r2SCAN meta-GGA run on NiIr in P4/mmm (remark: doubtful: the cell and its end members may not have kept one structure) finished: mixing energy relative to Ir and Ni in the Fm3̄m structure = 57.23 meV/atom